First-principles data

HSE06 predicts that BaAg2O4 (Cmmm) has a calculated band gap of 2.3 eV.
r²SCAN predicts that YIrB (Pnma) has a density of 9.77 g/cm³, an energy above competing phases of 92 meV/atom, a cohesive energy of 6.53 eV/atom and a states at Fermi level of 0.40 per eV per atom.
PBE gives HfLuO6Ta (#7) a density of 9.66 g/cm³, an energy above competing phases of 35 meV/atom and a cohesive energy of 7.42 eV/atom.
r²SCAN gives CoGaPt2 (#123) a density of 15.34 g/cm³, a cohesive energy of 5.14 eV/atom and a states at Fermi level of 0.45 per eV per atom.
r²SCAN gives PrBO3 (Pnma) a formation energy of -3.3 eV per atom.
PBE predicts that B6HfMo2 (#191) has a volume of 9 Å³ per atom.
r2SCAN+rVV10 gives Cl3GeNa (#161) a volume of 28 Å³ per atom.
r²SCAN gives LaAlGe (lanthanum aluminum germanide) (#187) a magnetic moment of 0.0 μB per atom.
r²SCAN gives CaCuO2 (#65) a density of 4.80 g/cm³, an energy above competing phases of 54 meV/atom and a cohesive energy of 4.87 eV/atom.
r²SCAN predicts that NaF (sodium fluoride) (#65) has a magnetic moment of 0.0 μB per atom.
r2SCAN+rVV10 gives Ra3As2S8 (P21/c) a calculated least direct gap of 1.86 eV.
PBE gives CuZrF6 (copper(II) hexafluorozirconate) (#139) a formation energy of -2.9 eV per atom.